Simulation summary

- tetragonal MnRhZr2Te2 (P-4m2): DD-RSH-CAM with spin-orbit coupling calculated VBM–CBM gap 0.8 eV
- FeGa3 (P42/mnm), (101) surface, no spin: r²SCAN (remark: may be polar) surface energy σ 1.6 J/m²
- monoclinic HfSi2O6 (C2): r2SCAN, of the electrons alone, at long wavelengths optical anisotropy Δn 0.071, refractive index 1.602
- monoclinic NbMoO5 (Cm): r2SCAN+U K0 136 GPa
- monoclinic ZrO(O2) (P2_1/m), (001)-oriented surface: r²SCAN surface energy σ 0.1 J/m²
- trigonal Cs2TiMo3O12 (P321), (10-10)-oriented surface: r²SCAN surface energy σ 0.0 J/m²
- rhombohedral TiGeO3 (R-3): r²SCAN enthalpy of formation -2.4 eV/atom
- BeZnAl2As2Te2 (R3m), temperature: 300: Boltzmann equation in PET-MAD, on a structure that the potential relaxed and DFT didn't coherence fraction κC/κL at 300 K (MLIP, BTE) 0.29 %, fraction of the scattering of heat-carrying phonons arising from four-phonon (4ph) processes at 300 K in a Boltzmann transport calculation with a machine learning interatomic potential (MLIP) 12.2 %, κ-weighted median phonon MFP (MLIP, BTE, 300 K) 112.0 nm, MLIP lattice thermal conductivity in the a direction at 300 K from the phonon BTE 31.00 W/m-K, lattice thermal conductivity κb at 300 K from BTE calculations with an ML potential 31.00 W/m-K, MLIP-based BTE lattice thermal conductivity along c at 300 K 14.11 W/m-K
- trigonal WB2S4 (P3m1), (0001)-oriented surface: r2SCAN+rVV10 surface energy σ 0.2 J/m²
- LaCuO3 (P21/c): r2SCAN+U net magnetic moment μ 0.0 μ_B/atom
- hexagonal YGaSi (P-6m2): r²SCAN G-modulus 52 GPa, elastic modulus 132 GPa
- cubic PbTe2 (Pa-3): r²SCAN net magnetic moment μ 0.0 μ_B/atom
- cubic TaCoSi (F-43m): HSE calculated VBM–CBM gap 1.8 eV
- cubic Ra8Sn3Bi (Pm-3m): r²SCAN density ρ 6.08 g/cm^3, energy relative to the most stable decomposition products 33 meV atom⁻¹, atomisation energy per atom 2.64 eV/atom, density of states at the Fermi level 0.37 per eV per atom
- cubic Nd2Mn2O7 (Fd-3m): r2SCAN+U K0 190 GPa
- monoclinic Tm3O4F (C2/c): r²SCAN density ρ 9.15 g/cm^3, energy relative to the most stable decomposition products 43 meV atom⁻¹
- PdSi2 (Fm-3m): r²SCAN net magnetic moment μ 0.0 μ_B/atom
- monoclinic Cu6HfTaTe7I (Cm): HSE calculated VBM–CBM gap 1.8 eV
- MoAlSi (P3212): r²SCAN net magnetic moment μ 0.0 μ_B/atom
- hexagonal AuZn2 (P-62m): r2SCAN, from the Fermi surface average plasma frequency 6.95 eV
- trigonal LiAgPbTe2 (P3m1): r²SCAN average volume per atom 28 Å3/atom
- ZnGa4Se5 (P3m1): r2SCAN with independent particles and HSE06's gap, where absorption reaches 1 per μm E(α = 1 μm⁻¹) 1.26 eV
- magnesium oxide, temperature: 300: Boltzmann equation in r2SCAN+rVV10 mean κ_lat at T = 300 K obtained by solving the phonon Boltzmann equation with r2SCAN force constants 62.66 W/m-K, lattice thermal conductivity along the least conductive direction at 300 K (dispersion-corrected r2SCAN) 62.7 W/m-K, anisotropy factor κ_lat(max)/κ_lat(min) at T = 300 K from the BTE with the r2SCAN meta-GGA 1.00, mean relative phonon linewidth at 300 K (BTE, r2SCAN) 0.66 %, r2SCAN BTE coherent share of κ_lat at 300 K 0.35 % [experimental value: thermal conductivity 34.3 W/(m K) (298 K)]
- AlNbO3 (C2/m), (20-1) surface: r²SCAN surface energy σ 1.4 J/m²